Relaxed structures from a DFT study of a Ga vacancy near the interface of Si3N4 on the polar faces of Al0.25Ga0.75N

They can include metastable forms and reference structures, such as a clean host or a free molecule. Learned potentials proposed many of the starting structures, and made any amorphous part.

A periodic cell (Al20Ga54H21N146Si50, charge +2, net moment 1 μB), relaxed in r2SCAN:
291
Lattice="11.4786 0 0 -0.4415 11.4701 0 -0.3003 -0.2072 23.7841" pbc="T T T"
H 7.255 10.332 0.015
N 10.194 1.208 0.465
N 0.037 6.641 0.526
N 9.172 4.414 0.673
N 6.989 1.989 0.782
N 3.829 2.724 0.832
N 0.747 3.529 0.834
N 6.091 5.034 0.757
N 2.127 8.912 0.819
N 10.56 9.689 0.809
N 4.303 11.09 0.773
N 1.637 0.425 0.937
N 8.3 7.377 0.912
N 5.243 8.056 0.89
N 3.095 5.811 1.012
N 7.463 10.433 0.999
Ga 8.742 2.505 1.233
Al 0.397 1.682 1.337
Ga 1.772 7.074 1.35
Ga 10.133 7.868 1.318
Al 9.245 10.975 1.299
Ga 6.535 0.286 1.42
Ga 3.361 0.897 1.425
Ga 5.69 3.199 1.386
Ga 2.567 4.088 1.445
Ga 10.945 4.886 1.383
Ga 7.837 5.579 1.437
Al 4.782 6.284 1.43
Al 0.835 10.193 1.398
Ga 6.986 8.642 1.531
Ga 3.901 9.338 1.484
N 8.79 2.521 3.248
N 9.224 10.943 3.222
N 0.356 1.753 3.251
N 5.66 3.329 3.348
N 10.962 4.858 3.293
N 4.847 6.341 3.345
N 1.717 7.135 3.34
N 10.098 7.849 3.283
N 0.856 10.085 3.312
N 6.523 0.214 3.37
N 3.485 0.959 3.375
N 2.57 4.064 3.423
N 7.827 5.551 3.362
N 6.949 8.622 3.442
N 3.894 9.323 3.413
Al 3.048 5.859 3.817
Ga 1.68 0.448 3.902
Ga 10.096 1.243 3.927
Ga 6.997 2.019 3.92
Ga 0.793 3.521 3.924
Ga 9.202 4.292 3.938
Ga 10.542 9.654 3.915
Ga 3.896 2.764 3.96
Al 6.091 5.062 3.959
Ga -0.037 6.617 3.973
Ga 8.33 7.349 3.962
Al 5.22 8.086 4
Al 2.131 8.866 3.981
Ga 7.455 10.44 3.957
Ga 4.341 11.146 4.023
N 3.06 6.093 5.734
N 0.537 3.468 5.836
N 1.693 0.449 5.887
N 10.096 1.217 5.887
N 7.003 1.953 5.899
N 4.067 2.577 5.871
N 9.242 4.303 5.897
N 6.11 5.04 5.853
N -0.038 6.564 5.935
N 8.333 7.361 5.905
N 5.199 8.128 5.887
N 2.156 8.862 5.891
N 10.532 9.651 5.873
N 7.421 10.455 5.914
N 4.374 11.108 5.981
Al 6.548 0.208 6.526
Ga 8.775 2.497 6.508
Al 10.948 4.842 6.538
Ga 7.873 5.567 6.494
Ga 4.81 6.317 6.525
Al 1.678 7.129 6.503
Ga 10.102 7.881 6.526
Ga 6.983 8.647 6.498
Al 3.892 9.35 6.519
Ga 0.817 10.141 6.547
Ga 9.205 10.907 6.537
Ga 3.44 0.904 6.583
Ga 0.387 1.692 6.572
Ga 5.719 3.272 6.555
N 6.538 0.206 8.434
N 10.989 4.789 8.424
N 7.823 5.547 8.432
N 1.721 7.088 8.385
N 6.946 8.617 8.445
N 3.921 9.312 8.412
N 3.424 0.975 8.536
N 0.418 1.684 8.534
N 8.766 2.494 8.453
N 5.644 3.273 8.503
N 4.83 6.304 8.478
N 10.106 7.903 8.471
N 0.844 10.183 8.523
N 9.213 10.905 8.49
N 2.618 3.987 8.747
Ga 9.19 4.304 9.032
Ga -0.045 6.6 9.039
Ga 8.315 7.354 9.014
Al 5.227 8.085 9.029
Ga 10.083 1.219 9.114
Ga 6.999 1.98 9.093
Al 3.948 2.694 9.121
Ga 0.791 3.493 9.14
Al 6.111 5.023 9.062
Ga 3.03 5.845 9.088
Ga 2.153 8.857 9.116
Ga 7.431 10.397 9.081
Ga 4.32 11.108 9.069
Al 1.716 0.438 9.184
Ga 10.556 9.684 9.19
N 8.342 7.372 10.923
N 5.21 8.072 10.917
N 3.918 2.736 11.027
N 9.193 4.304 10.953
N 6.13 4.991 10.957
N -0.018 6.633 10.956
N 7.433 10.4 11.043
N 4.267 11.031 11.011
N 1.685 0.439 11.104
N 10.071 1.284 11.058
N 7.046 1.968 11.066
N 2.969 5.824 11.059
N 2.178 8.79 11.082
N 0.812 3.482 11.152
N 10.557 9.744 11.207
Ga 10.957 4.863 11.536
Ga 6.471 0.152 11.587
Al 8.792 2.57 11.584
Ga 5.69 3.217 11.633
Ga 7.867 5.616 11.586
Ga 4.794 6.265 11.559
Ga 10.093 7.894 11.603
Ga 6.985 8.588 11.56
Al 3.927 9.252 11.609
Ga 3.473 0.93 11.727
Al 0.348 1.687 11.668
Al 1.663 7.062 11.682
Ga 2.611 4.026 11.752
Ga 9.132 11.012 11.759
Ga 0.936 10.099 11.87
H 0.228 1.519 13.249
H 3.691 1.104 13.297
N 6.114 0.007 13.421
N 8.936 2.943 13.389
N 6.973 8.279 13.448
N 10.775 5.202 13.456
N 8.057 5.768 13.505
N 4.988 6.108 13.466
N 9.987 7.814 13.495
N 1.402 7.118 13.56
N 4.052 8.686 13.558
N 2.995 4.232 13.697
N 9.041 -0.014 13.799
N 5.596 3.135 13.757
N 1.56 9.806 13.814
H 6.578 3.378 13.947
H -0.039 4.532 13.874
Si 9.132 4.563 13.944
Si 8.389 7.415 14.012
H 4.252 9.622 13.951
Si -0.225 6.837 14.123
Si 5.484 7.63 14.051
Si 4.621 4.652 14.247
H 0.451 2.672 14.297
Si 2.381 8.332 14.326
H 9.343 10.964 14.353
Si 5.662 1.334 14.454
Si 6.98 11.164 14.482
Si 8.859 1.711 14.563
N 0.539 3.416 15.004
Si 0.894 10.598 15.105
N 7.289 1.37 15.155
Si 2.129 3.954 15.17
N 1.537 0.807 15.358
N 10.672 10.657 15.53
N 9.186 4.323 15.613
N 3.322 2.798 15.74
N 8.461 7.861 15.715
N 4.669 0.508 15.756
N 10.108 1.844 15.765
N 5.686 7.656 15.759
N 6.586 10.175 15.788
N -0.388 6.801 15.871
Si 10.602 3.469 16.04
N 4.738 4.847 15.964
N 2.808 8.046 16.013
Si -0.095 0.812 16.135
Si 3.033 1.179 16.113
H 9.024 5.119 16.216
N 1.953 5.295 16.261
Si 7.035 8.588 16.305
N 1.285 10.029 16.744
Si 9.801 7.594 16.755
Si 4.373 7.948 16.753
Si 5.279 10.88 16.781
H 6.451 2.084 16.937
Si 4.576 3.373 16.867
Si 0.486 5.775 17.02
Si 3.452 5.424 17.067
Si -0.365 10.204 17.153
N 4.238 9.6 17.37
N 11.08 4.223 17.47
Si 2.505 9.177 17.458
N 5.711 2.374 17.583
H 6.815 6.05 17.69
N 2.602 1.372 17.764
N 10.297 8.926 17.793
N -0.127 0.328 17.86
N 9.401 6.441 17.947
N 6.854 0.131 18.03
N 3.491 4.01 18.041
N 4.067 6.72 17.96
N 7.079 8.773 18.013
H 1.944 0.678 18.099
N 0.603 6.763 18.448
H 8.744 2.149 18.512
Si 7.929 5.999 18.651
Si 7.374 10.368 18.738
Si 2.67 2.736 18.799
Si 10.063 3.896 18.913
Si 5.92 1.278 19.024
N 9.651 2.215 18.968
N 8.358 4.434 19.195
Si 10.565 6.523 19.236
N 2.111 8.859 19.187
Si 10.365 0.694 19.276
N 8.981 10.683 19.352
Si 10.11 9.306 19.499
Si 6.504 8.134 19.581
Si 4.28 6.295 19.69
N 4.983 -0.057 19.81
N 1.302 3.036 19.818
Si 1.606 7.28 19.797
N 10.934 4.986 19.935
N 3.826 2.306 19.962
N 5.422 4.908 20.008
N 2.567 5.867 20.12
N 7.497 6.866 20.104
N 4.895 7.936 20.134
N 6.405 2.484 20.233
N 9.897 7.783 20.176
N 6.643 9.764 20.176
N 2.143 0.335 20.343
Si 7.117 4.051 20.294
N -0.025 9.898 20.449
Si 1.718 10.078 20.428
Si 1.128 4.664 20.471
Si 3.774 0.746 20.647
Si 4.899 3.377 20.613
Si 4.784 9.746 20.663
Si 1.125 1.602 20.906
N 10.987 0.944 20.992
H -0.387 10.708 20.97
Si 8.692 7.383 21.328
N 0.707 7.377 21.411
H 0.171 8.245 21.373
N 3.135 9.895 21.526
Si 7.262 10.104 21.776
N 8.365 0.294 22.006
N 7.346 4.33 22.03
N 0.782 4.839 22.185
N 9.546 6.036 22.21
N 8.204 8.755 22.181
H 7.559 0.842 22.331
N 4.069 0.955 22.326
N 4.503 3.659 22.265
N 5.53 10.158 22.263
Si 9.804 1.265 22.367
N 1.665 2.303 22.391
N 10.109 3.046 22.372
H 5.467 6.149 22.385
Si -0.165 6.25 22.492
Si 8.957 4.413 22.683
Si 5.766 4.76 22.789
Si 4.049 10.84 22.808
Si 3.419 2.422 22.893
Si 0.367 3.358 22.891
H 1.905 8.696 23.581
H 10.204 9.457 23.568
H 7.94 7.33 23.684
H 4.978 7.921 23.654

A periodic cell (Al20Ga54H21N146Si50, charge -3), relaxed in r2SCAN:
291
Lattice="11.4786 0 0 -0.4415 11.4701 0 -0.3003 -0.2072 23.7841" pbc="T T T"
H 7.278 10.327 0.022
N 10.199 1.199 0.467
N 0.041 6.639 0.52
N 9.17 4.411 0.671
N 6.993 1.979 0.76
N 3.835 2.717 0.827
N 0.752 3.524 0.828
N 6.096 5.027 0.756
N 2.13 8.906 0.83
N 10.564 9.686 0.823
N 4.307 11.08 0.775
N 1.639 0.415 0.892
N 3.107 5.809 0.875
N 8.306 7.375 0.919
N 5.246 8.05 0.898
N 7.471 10.426 1.007
Ga 8.733 2.505 1.275
Al 9.253 10.972 1.335
Ga 6.538 0.287 1.449
Al 0.418 1.677 1.362
Ga 5.692 3.186 1.421
Ga 10.954 4.871 1.41
Al 4.757 6.272 1.447
Ga 1.802 7.048 1.371
Ga 10.144 7.862 1.351
Al 0.847 10.197 1.42
Ga 3.349 0.899 1.456
Ga 2.592 4.115 1.48
Ga 7.836 5.576 1.463
Ga 3.901 9.332 1.516
Ga 6.984 8.633 1.558
N 0.371 1.747 3.248
N 9.228 10.946 3.237
N 8.797 2.523 3.259
N 5.674 3.329 3.345
N 10.963 4.862 3.294
N 4.839 6.33 3.336
N 1.723 7.121 3.328
N 10.1 7.854 3.296
N 0.865 10.083 3.319
N 6.525 0.217 3.381
N 3.485 0.954 3.371
N 2.584 4.073 3.391
N 7.83 5.554 3.371
N 3.897 9.32 3.428
N 6.945 8.62 3.455
Ga 1.69 0.457 3.949
Ga 10.554 9.66 3.943
Ga 10.123 1.259 3.966
Ga 6.992 2.03 3.974
Ga 0.834 3.526 4.037
Ga 9.222 4.298 3.981
Al 6.081 5.06 3.982
Al 3.04 5.84 3.988
Ga -0.022 6.608 3.996
Ga 8.331 7.348 3.993
Al 5.206 8.063 4.041
Al 2.135 8.845 4.016
Ga 7.454 10.443 3.988
Ga 3.89 2.776 4.07
Ga 4.332 11.158 4.066
N 3.045 6.081 5.771
N 1.698 0.469 5.905
N 10.102 1.204 5.905
N 7.039 1.96 5.923
N 4.03 2.628 5.902
N 0.58 3.503 5.862
N 9.218 4.337 5.92
N 6.104 5.05 5.861
N -0.036 6.577 5.94
N 8.338 7.374 5.924
N 5.227 8.141 5.909
N 2.139 8.897 5.912
N 10.535 9.658 5.891
N 7.427 10.461 5.932
N 4.384 11.093 6.003
Al 6.545 0.226 6.528
Ga 0.42 1.797 6.548
Ga 8.798 2.512 6.508
Ga 5.639 3.258 6.534
Al 11.006 4.795 6.514
Ga 7.848 5.567 6.502
Ga 4.72 6.292 6.51
Al 1.743 7.087 6.486
Ga 10.123 7.874 6.53
Ga 6.976 8.653 6.508
Al 3.895 9.345 6.519
Ga 9.213 10.924 6.543
Ga 3.466 1.006 6.564
Ga 0.836 10.174 6.556
N 6.545 0.218 8.445
N 10.983 4.806 8.43
N 7.824 5.565 8.449
N 1.721 7.114 8.392
N 3.926 9.325 8.426
N 0.423 1.699 8.545
N 8.773 2.508 8.466
N 5.652 3.286 8.514
N 4.835 6.321 8.488
N 10.109 7.919 8.483
N 6.952 8.632 8.462
N 0.849 10.208 8.547
N 9.216 10.92 8.505
N 3.432 0.993 8.553
N 2.623 4.003 8.719
Ga 9.207 4.322 9.02
Al 6.099 5.037 9.043
Ga 3.011 5.778 9.041
Ga -0.028 6.602 9.018
Ga 8.319 7.364 9.011
Al 5.224 8.081 9.019
Ga 4.31 11.136 9.044
Ga 10.108 1.248 9.1
Ga 6.99 2.009 9.08
Al 3.888 2.781 9.081
Ga 0.883 3.534 9.077
Ga 2.153 8.857 9.103
Ga 7.434 10.412 9.073
Al 1.727 0.476 9.168
Ga 10.565 9.699 9.179
N 8.35 7.389 10.932
N 5.222 8.096 10.921
N 3.944 2.744 11.043
N 9.192 4.32 10.96
N 6.133 5.012 10.951
N -0.016 6.652 10.959
N 7.444 10.409 11.045
N 4.275 11.044 11.011
N 1.711 0.472 11.138
N 10.078 1.297 11.061
N 7.058 1.975 11.074
N 2.972 5.881 11.06
N 2.18 8.821 11.091
N 0.796 3.492 11.181
N 10.567 9.762 11.219
Ga 10.974 4.866 11.512
Ga 4.777 6.278 11.543
Ga 6.483 0.162 11.576
Al 8.797 2.582 11.571
Ga 5.697 3.239 11.63
Ga 7.862 5.625 11.57
Ga 10.105 7.906 11.595
Ga 6.987 8.601 11.557
Al 3.933 9.265 11.594
Ga 3.519 0.977 11.66
Al 0.352 1.723 11.67
Ga 2.604 4.068 11.704
Al 1.676 7.078 11.671
Ga 9.139 11.032 11.738
Ga 0.949 10.128 11.856
H 0.196 1.47 13.248
N 6.085 -0.06 13.403
H 3.975 1.192 13.361
N 8.944 2.951 13.388
N 10.785 5.217 13.457
N 8.073 5.779 13.5
N 5.006 6.113 13.456
N 9.987 7.832 13.5
N 6.975 8.287 13.456
N 2.946 4.267 13.639
N 1.386 7.164 13.557
N 4.053 8.69 13.562
N 5.576 3.164 13.719
N 9.001 0.005 13.811
N 1.581 9.843 13.829
H -0.017 4.549 13.853
Si 9.145 4.572 13.925
H 4.267 9.63 13.937
H 6.54 3.389 13.981
Si 8.39 7.42 13.999
Si 5.484 7.617 14.036
Si -0.221 6.85 14.11
Si 4.548 4.651 14.186
Si 5.474 1.3 14.341
H 0.423 2.648 14.275
Si 2.381 8.35 14.312
H 9.3 10.979 14.35
Si 6.931 11.196 14.482
Si 8.795 1.724 14.558
N 0.54 3.376 14.997
N 7.199 1.388 15.101
Si 2.166 3.893 15.092
Si 0.886 10.603 15.114
N 1.504 0.805 15.382
N 10.659 10.641 15.541
N 9.192 4.326 15.598
N 3.352 2.725 15.701
N 8.458 7.863 15.715
N 4.619 0.427 15.765
N 10.062 1.834 15.774
N 5.681 7.654 15.757
N 6.576 10.181 15.792
N 4.696 4.828 15.932
N -0.39 6.798 15.87
Si 10.602 3.453 16.012
N 2.798 8.048 16.011
Si -0.127 0.808 16.128
Si 3.005 1.166 16.145
H 9.05 5.127 16.198
N 1.939 5.246 16.238
Si 7.026 8.593 16.288
Si 9.799 7.589 16.746
Si 4.363 7.924 16.747
Si 4.526 3.335 16.817
N 1.277 10.028 16.762
Si 5.249 10.861 16.767
H 6.381 2.03 16.877
Si 3.435 5.385 17.039
Si 0.491 5.749 16.995
Si -0.373 10.204 17.159
N 4.24 9.566 17.397
N 11.061 4.206 17.457
Si 2.503 9.161 17.452
N 5.681 2.349 17.556
H 6.807 6.049 17.682
N 2.579 1.347 17.793
N 10.294 8.919 17.798
N -0.161 0.32 17.863
N 9.392 6.438 17.94
N 4.045 6.692 17.945
N 6.846 0.12 18.027
N 3.486 3.997 18.042
N 7.079 8.767 18.006
H 2.016 0.616 18.199
N 0.6 6.742 18.437
H 8.747 2.133 18.479
Si 7.92 5.993 18.642
Si 7.361 10.36 18.733
Si 2.662 2.731 18.787
Si 10.052 3.885 18.896
Si 5.907 1.279 18.994
N 9.63 2.205 18.979
N 8.344 4.427 19.182
Si 10.562 6.511 19.222
N 2.098 8.844 19.19
Si 10.352 0.687 19.285
N 8.968 10.672 19.363
Si 10.101 9.296 19.5
Si 6.494 8.126 19.57
Si 4.267 6.273 19.666
N 4.968 -0.059 19.8
N 1.284 3.025 19.811
Si 1.597 7.262 19.793
N 10.919 4.974 19.92
N 3.8 2.305 19.976
N 5.418 4.901 19.999
N 2.558 5.855 20.122
N 7.492 6.861 20.095
N 4.886 7.921 20.118
N 6.39 2.479 20.21
N 9.893 7.769 20.168
N 6.63 9.755 20.17
Si 7.105 4.044 20.289
N 2.134 0.318 20.363
Si 1.713 10.062 20.436
Si 1.11 4.648 20.467
N -0.035 9.889 20.452
Si 4.886 3.373 20.604
Si 3.767 0.744 20.65
Si 4.773 9.744 20.656
Si 1.119 1.597 20.91
N 10.98 0.934 20.996
H -0.393 10.707 20.964
Si 8.69 7.367 21.323
N 0.698 7.363 21.402
H 0.161 8.228 21.367
N 3.133 9.88 21.525
Si 7.252 10.097 21.774
N 8.359 0.283 22.017
N 7.346 4.317 22.02
N 0.761 4.828 22.171
N 9.54 6.025 22.202
N 8.2 8.747 22.158
N 4.071 0.944 22.323
N 4.508 3.647 22.256
N 5.522 10.152 22.252
H 7.569 0.811 22.411
Si 9.801 1.256 22.4
N 1.67 2.306 22.381
N 10.105 3.035 22.368
H 5.476 6.129 22.373
Si -0.168 6.242 22.511
Si 8.953 4.399 22.693
Si 5.764 4.745 22.803
Si 4.046 10.833 22.823
Si 3.424 2.415 22.905
Si 0.37 3.351 22.903
H 1.915 8.691 23.594
H 10.216 9.459 23.583
H 7.946 7.32 23.693
H 4.973 7.914 23.664

A periodic cell (Al20Ga54H21N146Si50, charge -2, net moment 1 μB), relaxed in r2SCAN:
291
Lattice="11.4786 0 0 -0.4415 11.4701 0 -0.3003 -0.2072 23.7841" pbc="T T T"
H 7.273 10.332 0.02
N 10.196 1.203 0.468
N 0.039 6.641 0.522
N 9.169 4.413 0.672
N 6.99 1.984 0.773
N 3.831 2.721 0.83
N 0.748 3.527 0.828
N 6.093 5.03 0.757
N 2.127 8.91 0.828
N 10.561 9.688 0.82
N 4.304 11.085 0.778
N 1.638 0.419 0.908
N 3.103 5.814 0.887
N 8.303 7.378 0.916
N 5.243 8.054 0.897
N 7.468 10.43 1.005
Ga 8.737 2.507 1.264
Ga 10.141 7.864 1.343
Al 9.25 10.974 1.327
Ga 6.536 0.287 1.441
Ga 3.351 0.901 1.445
Al 0.411 1.681 1.358
Ga 5.689 3.193 1.407
Ga 10.951 4.877 1.404
Al 4.757 6.277 1.441
Ga 1.796 7.054 1.367
Al 0.842 10.197 1.416
Ga 2.58 4.12 1.464
Ga 7.835 5.579 1.456
Ga 3.898 9.333 1.508
Ga 6.982 8.637 1.551
N 0.363 1.749 3.249
N 9.224 10.947 3.234
N 8.791 2.526 3.258
N 10.961 4.862 3.293
N 4.838 6.337 3.336
N 1.722 7.125 3.329
N 10.098 7.855 3.292
N 0.862 10.086 3.32
N 6.522 0.219 3.38
N 3.484 0.966 3.379
N 5.662 3.331 3.351
N 2.574 4.079 3.39
N 7.827 5.555 3.369
N 3.893 9.327 3.425
N 6.944 8.623 3.451
Ga 1.678 0.457 3.938
Ga 10.548 9.659 3.938
Ga 10.113 1.257 3.959
Ga 6.995 2.03 3.953
Ga 3.874 2.792 3.986
Ga 0.813 3.526 4.027
Ga 9.218 4.301 3.974
Al 6.081 5.071 3.976
Al 3.041 5.852 3.977
Ga -0.026 6.611 3.993
Ga 8.33 7.351 3.985
Al 5.208 8.072 4.032
Al 2.131 8.85 4.012
Ga 7.453 10.443 3.982
Ga 4.333 11.155 4.05
N 3.052 6.057 5.771
N 1.683 0.467 5.902
N 10.082 1.206 5.9
N 7.002 1.969 5.916
N 4.072 2.587 5.875
N 0.605 3.496 5.863
N 9.222 4.332 5.916
N 6.105 5.061 5.859
N -0.034 6.573 5.937
N 8.337 7.377 5.918
N 5.222 8.158 5.903
N 2.141 8.893 5.909
N 10.529 9.658 5.887
N 7.418 10.467 5.929
N 4.368 11.125 5.997
Al 6.544 0.225 6.537
Ga 8.789 2.516 6.51
Al 11.015 4.79 6.512
Ga 7.861 5.576 6.503
Ga 4.725 6.313 6.512
Al 1.745 7.078 6.483
Ga 10.124 7.871 6.53
Ga 6.977 8.656 6.509
Al 3.889 9.352 6.521
Ga 9.207 10.921 6.545
Ga 3.425 0.946 6.599
Ga 0.397 1.792 6.551
Ga 5.696 3.299 6.566
Ga 0.824 10.16 6.558
N 6.541 0.219 8.446
N 10.991 4.799 8.424
N 7.828 5.562 8.445
N 1.727 7.105 8.387
N 3.926 9.329 8.421
N 0.422 1.693 8.541
N 8.769 2.506 8.461
N 5.651 3.286 8.515
N 4.839 6.322 8.483
N 10.111 7.915 8.48
N 6.952 8.632 8.46
N 0.849 10.202 8.543
N 9.215 10.917 8.503
N 3.43 0.991 8.553
N 2.641 3.983 8.663
Ga 9.212 4.32 9.021
Ga 3.017 5.769 9.036
Ga -0.026 6.598 9.018
Ga 8.321 7.364 9.014
Al 5.225 8.083 9.023
Ga 10.105 1.244 9.104
Ga 6.995 2.004 9.094
Al 3.896 2.771 9.113
Ga 0.891 3.527 9.075
Al 6.105 5.043 9.054
Ga 2.154 8.85 9.106
Ga 7.435 10.409 9.081
Ga 4.313 11.129 9.063
Al 1.72 0.467 9.181
Ga 10.564 9.695 9.184
N 8.35 7.386 10.93
N 5.22 8.092 10.92
N 3.942 2.741 11.046
N 9.196 4.317 10.956
N 6.135 5.008 10.953
N 2.972 5.864 11.046
N -0.014 6.648 10.954
N 7.443 10.408 11.047
N 4.274 11.043 11.017
N 1.711 0.466 11.135
N 10.078 1.295 11.06
N 7.057 1.975 11.075
N 2.182 8.814 11.088
N 0.808 3.491 11.161
N 10.567 9.759 11.217
Ga 10.978 4.863 11.512
Ga 4.777 6.275 11.545
Ga 6.482 0.161 11.585
Al 8.799 2.581 11.576
Ga 5.696 3.236 11.641
Ga 7.866 5.623 11.575
Ga 10.107 7.902 11.597
Ga 6.987 8.598 11.56
Al 3.933 9.262 11.601
Ga 3.514 0.972 11.699
Al 0.355 1.722 11.666
Ga 2.606 4.064 11.729
Al 1.677 7.071 11.669
Ga 9.14 11.029 11.746
Ga 0.949 10.121 11.862
H 0.206 1.488 13.244
H 3.923 1.168 13.347
N 6.088 -0.046 13.41
N 8.943 2.948 13.388
N 10.789 5.21 13.454
N 8.074 5.776 13.5
N 5.005 6.111 13.455
N 9.99 7.827 13.499
N 6.977 8.284 13.455
N 2.947 4.268 13.645
N 1.39 7.158 13.553
N 4.055 8.689 13.562
N 5.577 3.156 13.725
N 9.007 0.002 13.81
N 1.58 9.838 13.825
H -0.017 4.543 13.858
Si 9.147 4.57 13.927
H 4.266 9.627 13.943
H 6.542 3.387 13.982
Si 8.393 7.418 14.001
Si 5.486 7.615 14.039
Si -0.218 6.845 14.11
Si 4.548 4.652 14.195
H 0.428 2.649 14.281
Si 2.382 8.346 14.313
Si 5.509 1.308 14.372
H 9.307 10.977 14.353
Si 6.94 11.19 14.485
Si 8.805 1.723 14.561
N 0.542 3.378 15.001
N 7.213 1.385 15.112
Si 2.167 3.893 15.101
Si 0.888 10.602 15.113
N 1.509 0.804 15.38
N 10.662 10.643 15.538
N 9.194 4.324 15.6
N 3.356 2.728 15.704
N 8.46 7.861 15.715
N 4.628 0.436 15.767
N 10.069 1.834 15.773
N 5.683 7.653 15.757
N 6.58 10.178 15.793
N 4.699 4.83 15.937
N -0.388 6.796 15.869
Si 10.605 3.454 16.018
N 2.8 8.046 16.01
Si -0.121 0.808 16.13
Si 3.009 1.168 16.145
H 9.047 5.123 16.201
N 1.941 5.247 16.241
Si 7.028 8.591 16.291
Si 9.801 7.587 16.747
Si 4.364 7.925 16.747
Si 4.529 3.338 16.824
N 1.279 10.026 16.759
Si 5.254 10.86 16.771
H 6.392 2.039 16.891
Si 3.437 5.387 17.044
Si 0.493 5.749 16.998
Si -0.372 10.202 17.157
N 4.241 9.568 17.395
N 11.063 4.206 17.461
Si 2.503 9.162 17.452
N 5.685 2.353 17.564
H 6.806 6.048 17.685
N 2.582 1.348 17.793
N 10.295 8.918 17.797
N -0.158 0.319 17.863
N 9.393 6.437 17.94
N 4.047 6.694 17.948
N 6.847 0.12 18.029
N 3.487 3.999 18.047
N 7.079 8.766 18.008
H 2.018 0.616 18.198
N 0.601 6.743 18.439
H 8.748 2.134 18.48
Si 7.922 5.993 18.643
Si 7.363 10.359 18.734
Si 2.662 2.732 18.789
Si 10.053 3.885 18.899
Si 5.909 1.278 18.999
N 9.632 2.205 18.979
N 8.345 4.427 19.186
Si 10.562 6.511 19.223
N 2.1 8.846 19.191
Si 10.353 0.686 19.282
N 8.969 10.671 19.363
Si 10.102 9.296 19.498
Si 6.494 8.126 19.572
Si 4.267 6.275 19.669
N 4.97 -0.059 19.805
N 1.285 3.026 19.815
Si 1.598 7.264 19.793
N 10.919 4.975 19.924
N 3.799 2.306 19.98
N 5.418 4.903 20.006
N 2.558 5.856 20.125
N 7.492 6.861 20.097
N 4.886 7.922 20.122
N 6.39 2.479 20.217
N 9.893 7.77 20.169
N 6.63 9.755 20.172
Si 7.104 4.045 20.289
N 2.134 0.319 20.365
Si 1.712 10.063 20.436
Si 1.113 4.65 20.467
N -0.035 9.889 20.452
Si 4.886 3.373 20.607
Si 3.767 0.745 20.651
Si 4.774 9.742 20.657
Si 1.119 1.598 20.909
N 10.98 0.935 20.997
H -0.394 10.706 20.966
Si 8.689 7.37 21.322
N 0.699 7.366 21.406
H 0.16 8.231 21.368
N 3.133 9.881 21.528
Si 7.253 10.097 21.773
N 8.36 0.284 22.015
N 7.344 4.319 22.024
N 0.763 4.83 22.174
N 9.539 6.027 22.205
N 8.2 8.748 22.164
N 4.068 0.945 22.327
N 4.506 3.649 22.26
N 5.523 10.152 22.256
H 7.563 0.819 22.384
Si 9.8 1.258 22.39
N 1.666 2.304 22.386
N 10.103 3.037 22.37
H 5.473 6.136 22.379
Si -0.169 6.244 22.506
Si 8.952 4.403 22.69
Si 5.763 4.75 22.799
Si 4.045 10.834 22.819
Si 3.42 2.417 22.901
Si 0.367 3.353 22.899
H 1.91 8.693 23.592
H 10.211 9.46 23.581
H 7.944 7.325 23.69
H 4.97 7.917 23.662
